Simulation summary

| formula | system | theory | remark | result |
|---|---|---|---|---|
| near-interface O vacancy with 2 N substituting for 2 adjacent O in model 2 of a-SiO₂ on a-InGaZnO₄ | 0.5 Å into the amorphous InGaZnO4 from interface 2 | DFT-HSE06 | one site in one model; one charge is only metastable; the glass itself may hold the carrier; the defect moves or rebonds away from this site; includes a wider rearrangement of the stack; this method missed its lab check | defect level (0/-2) above EV of a-InGaZnO₄ 3.53 eV |
| N_O-F complex near the a-Al₂O₃/a-InGaZnO₄ interface | 6.5 Å into the amorphous InGaZnO4 from interface 1 | DFT-HSE06 | one site in one model; the glass itself may hold the carrier; includes a wider rearrangement of the stack; an unsure charge correction; its depth differs with its charge; this method missed its lab check | defect level (+4/0) above EV of a-InGaZnO₄ 2.35 eV; defect level (+4/-2) above EV of a-InGaZnO₄ 2.36 eV |